First-principles data

1. hydroxylated α-Al2O3(1-102) surface with 4.1 terminal and 4.1 bridging OH groups per nm², band of the bend of OH bonded to Al (4 modes per cell) at the reacting site before the step O-H* + HfCl4 → O-HfCl3* + HCl, 1.2 nm² supercell: rev-vdW-DF2 (remark: not checked against measurements) per-cell infrared absorption intensity for light polarized normal to the surface 64 km/mol